With HSE06+D3(BJ), we obtain for a regular Al-O bond near the interface of amorphous Al2O3 on monolayer WSe2 (1.8 Å into the amorphous Al2O3 from interface 1, total charge 0, reaction: among the atoms of Al-O + H2, a step that breaks Al-O and H-H and forms Al-H, Al-O and O-H) (remark: one path at one site in one model; an end point may not be fully relaxed; the path dips below its end; not checked against measurements) a relative energy of the final state (zero: separated neutral site and H2 gas molecule) of 0.94 eV. Calculations on a regular Si-O bond near the interface of HfO2/SiO2 on Si(110) (1.0 Å into the amorphous SiO2 from interface 1, the upper (110) face of Si against SiO2, total charge 0, reaction: among the atoms of Si-O + H2, a step that breaks H-H and forms O-H and Si-H) with r²SCAN (remark: one path at one site in one model; may include a change elsewhere in the stack; not checked against measurements) yield a relative energy of the final state (zero: separated neutral site and H2 gas molecule) of 1.83 eV. With HSE, we obtain for a regular hafnium–oxygen bond near the interface of amorphous HfO2 deposited on amorphous SiO2 (model 2) (0.9 Å into the amorphous HfO2 from interface 1, total charge 0, reaction: among the atoms of Hf-O + H2, a step that breaks Hf-O and H-H and forms Hf-O, Hf-H, Hf-O and O-H) (remark: one path at one site in one model; may include a change elsewhere in the stack; the end differs between HSE06 and r2SCAN; not checked against measurements) a relative energy of the final state (zero: separated neutral site and H2 gas molecule) of 1.30 eV. Calculations on an O vacancy near the HfO2/Ga-terminated GaAs(001) interface (0.1 Å into the GaAs from interface 1, the upper cation-terminated (001) face of GaAs against HfO2, total charge 0, reaction: the O vacancy + H2 → 2 H on its cations) with HISS (remark: one path at one site in one model; the products have a lower arrangement; not checked against measurements) yield a relative energy of the final state (zero: separated neutral site and H2 gas molecule) of 0.66 eV.